Task: estimate the SCAN result for trigonal TaSi₄C₅ in P3m1.
Answer: calculated E_gap 0.00 eV

Task: estimate the HSE06+D3(BJ)-ATM result for orthorhombic TiSnBa₂O₆ in Amm2.
Answer: calculated E_gap 3.91 eV

Task: estimate the PBEsol+D3 result for trigonal PbSiCl₆ in P312 (+1.5% shear strain between [11-20] and [0001]).
Answer: calculated E_gap 3.20 eV

Task: estimate the PBEsol result for rhombohedral TaCu₃Te₃Se in R3m (+2.4% biaxial strain in the (10-10) plane, other dimensions held).
Answer: calculated E_gap 1.01 eV

Q: What does HSEsol give for Al4Sb3As in P-43m?
A: The calculated E_gap is 1.45 eV.

Q: What does r2SCAN give for rhombohedral MoTiSr₂BaO₈ in R3m?
A: The calculated E_gap is 3.10 eV.

Q: What does PBEsol give for monoclinic AlSc₃O₆ in Pm (on the lattice of AlGa3O6)?
A: The calculated E_gap is 2.83 eV.

Task: estimate the GW (G0W0@PBE) result for CaMgGe in F-43m (-3% biaxial strain in the (111) plane, other dimensions held).
Answer: calculated E_gap 1.04 eV

Task: estimate the PBE0@PBE result for monoclinic Mg₃N₂O₈ in P2₁/c.
Answer: calculated E_gap 7.93 eV

Task: estimate the LDA result for hexagonal Co₂Pb₉Ca in P6/mmm (on the lattice of CaMg9Co2).
Answer: calculated E_gap 0.00 eV

Q: What does PBE give for monoclinic CoIr₇Ti₄ in C2/m?
A: The calculated E_gap is 0.00 eV.

Task: estimate the r2SCAN result for TiMg in R-3m.
Answer: calculated E_gap 0.00 eV